DFT results

Calculations on the (111) surface of diamond (C) (H-terminated 12.3 Å slab) with PW91 yield a conduction band minimum below the vacuum level of 0.84 eV.
With EAM (force field), we obtain for the (100) surface of Ag3Al (space group I4/mmm) (6.0 Å film) a surface energy of 0.99 J/m2.
With DFT (PBEsol), we obtain for ordered Hg₀.₅Zn₀.₅Se (space group No. 156) a compression modulus of 56 GPa.
Calculations on ordered TiTa₀.₅Nb₀.₅VN₃ (space group No. 5) with DFT (r2SCAN) yield a mean separation ⟨d⟩ between niobium and its 6 closest neighbors of 2.179 Å and a mean separation ⟨d⟩ between tantalum and its 6 closest neighbors of 2.138 Å.
Calculations on a Si dopant on a Ga site in ordered In₀.₅Ga₀.₂₅Al₀.₂₅Sb (space group No. 25) (1 out of 4) with PET-OMat-S+D3(BJ) (machine-learned potential) yield a substitution energy E_sub of 1.01 eV.
With DFT (PBEsol), we obtain for a KO₃Br(112̄0) slab (space group No. 160) (8.9 Å slab) a conduction band minimum below the vacuum level of 2.44 eV.
Calculations on ordered Cs₂PbSn₀.₅Ge₀.₅I₆ (space group No. 6) with PBE0@PBE yield a theoretical energy gap of 3.25 eV.
Calculations on Ga substituting for Sn (site 1 of 3) in Sn3GeO8 (space group Pmmm) (1 in 6) with DFT (PBEsol) yield a unit-cell edge length a of 3.118 Å, a lattice constant b of 6.582 Å, a unit cell dimension c of 6.633 Å, a mean dopant–neighbour distance over the 6 closest atoms of 2.019 Å and a change in average atomic volume of -1.756 %.